Computed values

According to LAK on r²SCAN geometries, a Ga atom (bonded to 4 O; 2.17 Å from the defect) at an O vacancy (charge +2; the missing O was bonded to 1 Ga and 3 Zn; nearest metals Zn at 2.0 Å, Zn at 2.0 Å, Ga at 2.2 Å, Zn at 2.8 Å and Ga at 3.0 Å) in a-InGaZnO (In:Ga:Zn = 1:3:6) (remark: such values missed their lab check; a learned potential made the glass; includes a lasting rearrangement of the glass) has a ⁷¹Ga quadrupolar coupling constant C_Q of -28.6 MHz.
At the r2SCAN meta-GGA level, an O vacancy with added F near the interface of amorphous La2O3 on amorphous SiO2 (0.5 Å into the amorphous La2O3 from interface 1) (remark: one site in one model; includes a wider rearrangement of the stack; not checked against measurements) shows an E_bind of F (isolated-atom reference, positive = stable against loss of the atom), same charge 0 with and without the atom of 4.67 eV and a binding energy with respect to atomic F (positive = exothermic binding) at E_F = E_C of amorphous La2O3 of 6.73 eV.
According to rev-vdW-DF2//r²SCAN+rVV10, the reaction AsH2C(CH3)3(g) + CH3* → AsHC(CH3)3* + CH4(g) (exchange with a surface group; the molecule's H atom bonds to the surface group's C atom, and the rest of the molecule stays on the surface) at a surface Ga atom on otherwise clean GaAs(110) surface (H adsorbed on a neighbouring As atom, 1.35 nm² slab cell) (remark: not checked against measurements) has a transition-state energy relative to the adsorbed state of 1.16 eV, an apparent activation energy (TS relative to the separated reactants) of 0.28 eV and a reverse barrier from the adsorbed products of 1.33 eV.
At the rev-vdW-DF2 level, acac adsorbed on Al/Ru-terminated RuAl(110) (acac: acetylacetonate) shows a nearest surface Ru distance from adsorbate C of 2.12 Å, a nearest surface Al distance from adsorbate O of 1.85 Å, a nearest surface Ru distance from adsorbate O of 2.17 Å, a largest C-C bond length inside the adsorbate of 1.51 Å and a longest C–O bond in the adsorbed species of 1.40 Å.
At the r²SCAN+rVV10 level, the reaction AsH2C(CH3)3(g) + Cl* → AsHC(CH3)3* + HCl(g) (exchange with a surface group; the molecule's H atom bonds to the surface group's Cl atom, and the rest of the molecule stays on the surface) at a surface In atom on otherwise adsorbate-free InP(001)-2×4 with cation–anion mixed dimers (an adjacent P capped with H, A_cell = 2.77 nm²) shows a surface-normal dipole of the simulation cell at the TS minus that of the surface before reaction (positive outwards) of 0.88 e Å and a change in outward dipole moment per cell from the pre-reaction to the post-reaction surface (any gaseous product removed) of 1.25 e Å.
At the r²SCAN+rVV10 level, the etch step (*Ge)2(*GeI)GeI + I(g) → (*Ge)2GeI2 + *GeI• (I• breaking the Ge-Ge dimer bond) on Ge(100)(2×1)-I, one I atop each dimer atom (1.28 nm² supercell) (remark: a ligand bridges two atoms, which the equation doesn't show; other bonds change too; the product isn't quite the equation's; without the halogen atom's spin-orbit coupling) shows a change in zero-point energy from the separated reactants to the product of 0.00 eV.
At the CCSD(T)//ωB97X-D3(BJ) level, the gas-phase dissociation ScCl2(NEtMe) → ScCl2 + NEtMe (remark: not checked against measurements) shows a bond dissociation energy at 0 K of 4.30 eV.
According to PBEsol on HSE06 geometries, interstitial H (charge -1; 4.6 Å into the amorphous Si3N4 from the interface; nearest its centre are H at 0.0 Å, Si at 1.4 Å and N at 2.2 Å) in a stack of Si3N4/Si(001) (remark: atoms' shifts narrowly missed their lab check; one small model of the interface) has a defect-induced initial-state Si 2p core-level shift for one atom 1.4 Å from the defect center of -1.25 eV, an initial-state N 1s core-level shift (CLS) in binding energy due to the defect for a single atom at 2.2 Å from its centre (lower in value of 2 inequivalent sites there) of -0.55 eV, an initial-state N 1s core-electron binding energy shift (ΔCEBE) induced by the defect on one atom lying 2.2 Å from its centre, the higher in value of 2 classes at that radius of -0.31 eV, a defect-induced initial-state N 1s core-level shift for one atom 2.4 Å from the defect center of -0.23 eV, a defect-induced initial-state N 1s binding-energy shift averaged over 2 atoms 2.5 Å from the defect center of -0.53 eV and a defect-induced initial-state N 1s core-level shift for one atom 2.6 Å from the defect center of -0.51 eV.
At the HSE06 hybrid DFT level, Sc substituting for Si in sinoite (Si2N2O) (charge 0, spin 1/2, about C1 symmetry, nucleus: Sc with 1 O at 1.87 Å and 4 N at 1.98 to 2.86 Å, part of the defect, 2.19 Å from the atom with the most spin) (remark: transition-metal guests' couplings missed their lab check) shows a smallest-magnitude principal value of the ⁴⁵Sc hyperfine tensor of -20.9 MHz, a scandium-45 principal hyperfine parameter of second-largest magnitude of -22.2 MHz, an eigenvalue of the hyperfine matrix A(⁴⁵Sc) with the largest absolute value of -23.5 MHz and a ⁴⁵Sc hyperfine A_iso (core-polarization term) of 1.30 MHz.
At the ωB97X-D3(BJ) level, the metathesis reaction B(CH2CH3)(CH3)2 + Zn(C2H5)2 → B(CH2CH3)2(CH3) + Zn(C2H5)(CH3) in the gas phase shows an entropy of the singlet transition state for step 2 of 2 relative to the separated reactants at 298 K and 1 bar of -212.3 J/(mol K) and a zero-point energy contribution to the transition-state enthalpy relative to the separated reactants (singlet pathway, step 2 of 2) of 9.6 kJ mol⁻¹.
According to harmonic transition-state theory on RPBE//rev-vdW-DF2, the reaction Rh(EtCp)(chd)* + H* → Rh(chd)* + EtCpH* on Rh(211) (EtCpH: 1-ethylcyclopentadiene, chd: 1,3-cyclohexadiene) (remark: the path may rise further; only an estimate, as no saddle converged) has a log10 of the reverse rate constant in s⁻¹ at 300 °C, per site at unit coverages of -24.6.
According to r²SCAN-D4/SMD//B3LYP-D4, the aqueous etch step in which water, assisted by H3PO4, cleaves the Si-Si bond of the Si cluster model Si(SiH3)2F-SiH3 (associative attack at 1 molar etchant, with 3 more water molecules included explicitly) (remark: this method missed its lab check) has a product-complex free energy at 25 °C, referenced to the free reactants of -57.0 kJ mol⁻¹.
According to r2SCAN meta-GGA, a Zn atom (bonded to 4 O; 3.45 Å from the defect) at interstitial H (charge +1; as a hydroxyl; nearest metals Zn at 2.5 Å, Zn at 2.5 Å, Zn at 2.6 Å, In at 2.7 Å and In at 3.2 Å) in a-InGaZnO (In:Ga:Zn = 2:1:3) (remark: such values missed their lab check; a learned potential made the glass; includes a lasting rearrangement of the glass) has a ⁶⁷Zn quadrupole coupling C_Q (eQV_zz/h) of 50.9 MHz and a η_Q of 0.78.
At the r2SCAN meta-GGA level, an In atom (bonded to 5 O; 2.27 Å from the defect) at an O vacancy (charge +2; the missing O was bonded to 2 In and 1 Zn; nearest metals Zn at 1.9 Å, In at 1.9 Å, In at 2.3 Å, In at 3.1 Å and In at 3.2 Å) in a-InGaZnO (In:Ga:Zn = 4:1:1) (remark: such values missed their lab check, which had only other elements; a learned potential made the glass) shows a ¹¹⁵In NMR quadrupolar coupling parameter C_Q of 287 MHz and a η_Q of 0.45.
According to r2SCAN meta-GGA, interstitial H in amorphous InGaZnO4 of low density (5.53 g/cm³) (charge -1, with H bonded to Ga at 1.54 Å, and 2.62 Å from the nearest O) (remark: a learned potential made the glass; this method's wavenumbers just missed their lab check) has an ω_max of H (harmonic) of 2025 1/cm and a Bader charge of the hydrogen atom of -0.37 e.
At the r²SCAN on HSE06 geometries level, Hf substituting for Al in AlN (charge 0, spin 1/2, about Cs symmetry, nucleus: Hf with 5 N at 2.02 to 2.94 Å, part of the defect and with the most spin) shows a net spin within the atom's Voronoi cell of 0.318 electrons.
According to harmonic transition-state theory on r²SCAN+rVV10//rev-vdW-DF2, the reaction NH* → H* + N* on Si-terminated HfSi(210) (axes b < c < a) (remark: the same calculation in rev-vdW-DF2 missed its lab check on barriers) has a log10 of the forward rate constant in s⁻¹ at 200 °C of -4.3, a log10 of the forward rate constant in s⁻¹ at 300 °C of -1.2, a log10 of the forward rate constant in s⁻¹ at 400 °C of 0.9 and a log10 of the reverse rate constant in s⁻¹ at 300 °C, per site at unit coverages of 1.5.
According to r²SCAN+rVV10//rev-vdW-DF2, SiClOCH(CH3)2(ads) → CH3CH(CH3)O(ads) + SiCl(ads) on mixed-terminated (Si/Ti) Ti5Si3(0001) (remark: not checked against measurements; run without spin, with rev-vdW-DF2's change with spin added; the program warned about an electronic state) has a ΔE_r (each adsorbed species calculated separately) of -0.65 eV.
At the RPBE on rescaled r²SCAN geometries level, a single B atom inserted into amorphous TiSi (average over simulation cells, zero-point energy not included) (remark: not checked against measurements; the chain of hops may not join up in DFT; for H in metallic glasses such barriers are mostly above the measured ones; a learned potential made the glass) shows an E_a for permeation per atom, referenced to α-rhombohedral B of 1.29 eV and a diffusion barrier of 1.94 eV.
According to DD-RSH-CAM, Mn substituting for B in monoclinic Al7BN8 (Cm) (ordered alloy) has a d_min(Mn–N), q = -1 of 2.11 Å, a manganese displacement from the lattice site in the -1 charge state of 0.10 Å, a d_min(Mn–N), q = -3 of 2.09 Å and a manganese displacement from the lattice site in the -3 charge state of 0.11 Å.
At the r2SCAN meta-GGA level, a Ga atom (with a share of the trapped electrons; neighbours O at 1.91, 1.92 and 1.94 Å; nearest metal Ga at 2.67 Å; 1.65 Å from the defect) at an O vacancy (charge 0; the missing O was bonded to 2 Ga and 1 Zn; nearest metals Ga at 1.4 Å, Ga at 1.7 Å, Zn at 2.1 Å, Ga at 3.5 Å and Ga at 3.8 Å) in amorphous gallium zinc oxide with an atomic Ga:Zn ratio of 2:1 (remark: not checked against measurements; a learned potential made the glass; with the core hole its sign may differ) shows an initial-state Ga 1s binding energy relative to the average for gallium in the defect-free film of 0.26 eV and a defect-induced initial-state shift in the Ga 1s binding energy of the same atom of 0.10 eV.
At the r2SCAN meta-GGA level, Cd substituting for Zr in monoclinic ZrO2 (net spin moment: 1 μB for charge +1, 0 μB for charge 0) (remark: the same atoms are lower as another defect; such values missed their lab check) shows an effective phonon energy ħΩ in charge state +1, along the +1/0 configuration coordinate of 30 meV, an E_rel (q = 0, from the q = +1 geometry) of 0.99 eV, a Huang-Rhys parameter for charge state 0, from the relaxed geometry of charge state +1 of 22, an effective phonon energy ħΩ in charge state 0, along the +1/0 configuration coordinate of 38 meV and an emission FWHM at 0 K for electron capture in charge state +1 of 0.56 eV.
According to RPBE, Cu diffusion along the coincidence interface of Ru(0001) with Ti(0001) (heterointerface cell of 16:13 surface cells at 13.9°, Ti lattice strained to fit by 2.2% and 2.2%) (remark: the same calculation in r2SCAN missed its lab check; an idealized interface; metastable, as the host can rebuild around the defect) has an energy of the Cu interstitial/interstitialcy relative to the lowest-energy Cu configuration there of 0.35 eV.
According to DFT (PBEsol), polar orthorhombic (Pca21) Hf0.5Zr0.5O2 with Mg on 6.25% of the cation sites and Ta on 12.5% of the cation sites (stress-free, one quasi-random Hf13Zr13Ta4Mg2O64 cell) (remark: not checked against measurements) has a mean high-frequency relative permittivity of 5.35.
According to PBEsol ΔSCF on r²SCAN+rVV10 geometries, a surface O atom (bonded to 2 La, and to C of the adsorbate; 1.2 Å above the adsorbate-free surface's top heavy atom) beside reacted hexafluorobutadiene (split into 3 × F (on La) and C4F3 (on La and O)) on La2O3(0001) (hexagonal phase, clean surface) (areal coverage of 0.83 per square nanometer) (remark: its lab check passed, but had no case like this; the substrate's O line converged slowly; other products may be lower; a little less sure, as it converged slowly) has an E_B(O 1s) − E_B(substrate O 1s) of 3.29 eV.
According to HISS + one-dimensional multiphonon theory with HSE06 coupling, S substituting for O adjacent to a vacancy on the Ga sublattice in β-Ga2O3 (C2/m) (with the Ga site 4-coordinated by O (⟨d⟩ = 1.84 Å) and the O site 3-coordinated by Ga (⟨d⟩ = 1.91 Å), net spin moment 1 μ_B at q = -2, 0 μ_B at q = -3) (remark: one charge is never the lowest (negative U); such values missed their lab check badly, and real capture can be far faster) has a direct nonradiative multiphonon electron capture cross section at T = 300 K, initial charge state -2 of 2.1e-20 cm².
According to r²SCAN on r²SCAN+rVV10 geometries, a C atom (in C6H12NSi2; bonded to H and Si, and to 3 Ti of the surface; one of 3 alike) of reacted SiMe3(NHSiMe3) (split into C6H12NSi2 (on Ti) and 7 × H (on Ti)) on bare Ti(0001) (coverage 0.84 per nm²) (remark: other products may be lower) has a Q_Bader of C (ground state) of -1.64 e, a q_Bader(C) with the core hole (hole charge included) of -1.78 e, an adsorbate Bader electron gain in the core-hole state (overstates charge transfer) of 0.75 and an initial-state C 1s CLS range over like atoms (max − min) of 0.06 eV.
At the r2SCAN meta-GGA level, Mo Σ7 (321)[-111] symmetric tilt GB (bcc) containing Sc (solute concentration at the boundary of 1 atom/0.93 nm²) (remark: only its sign was checked against measurements) shows a Rice-Wang embrittlement energy per solute atom, signed negative for embrittlers and positive for cohesion enhancers, solute not redistributed after cleavage of -0.26 eV and a work of separation with solute minus that without, per area (solute not moved to another surface site after cleavage) of -0.04 J m-2.
According to r2SCAN meta-GGA, Cu substituting for Co at the coincidence interface of Si-terminated CoSi2(111) with N-terminated wurtzite AlN(000-1) (A = 1.10 nm² per solute, coincidence lattice of 9:13 surface meshes, azimuthal rotation 13.9°, AlN strained by 0.7% and 0.7%) (remark: not checked against measurements; an idealized interface, with no sites tried inside the AlN; the conductor would break within itself first) has a ΔE_FS of a substitutional solute, bulk CoSi2 site to CoSi2 fracture surface (negative if bound) of -0.58 eV.
At the r2SCAN meta-GGA level, a Ga atom (with a share of the trapped electrons; neighbours O at 1.87, 1.91 and 1.97 Å; nearest metal Ga at 2.40 Å; 1.56 Å from the defect) at an O vacancy holding one H (charge -1; as H on metal; the missing O was bonded to 3 Ga; nearest metals Ga at 1.6 Å, Ga at 1.7 Å, Ga at 2.1 Å, Ga at 3.2 Å and Ga at 3.6 Å) in amorphous gallium zinc oxide with an atomic Ga:Zn ratio of 5:1 (remark: a learned potential made the glass; metals trap two of the electrons) shows a Δn_s in the atomic sphere relative to the same atom without the defect of 0.10.
According to rev-vdW-DF2, the splitting of surface-bound SiH2I2 into adsorbed SiHI2 and one hydrogen adatom on the silicon-terminated (112) face of tetragonal MoSi2 precovered with 5.6 iodine atoms per square nanometer (supercell area of 1.24 nm²) (remark: this method missed its lab check on clean surfaces' barriers; the barrier may be far too high, as the path may not begin at the reactant's lowest pose; the surface itself rearranges; the layer rearranges into a higher form than its reference, and a lower one may exist; the search may have missed a lower arrangement of the layer) has an apparent activation energy relative to the gas-phase reactant of 0.97 eV.
According to r²SCAN+rVV10, the etch step (*Si)2(*SiH)SiH → the surface without it + SiH2(g) (SiH2 leaving, with its neighbour's H) on Si(100)-(2×1), with one H on each dimer atom (1.18 nm² cell) (remark: for the first to leave a perfect terrace) has a zero-point energy correction to ΔE_rxn, products separated of -0.23 eV.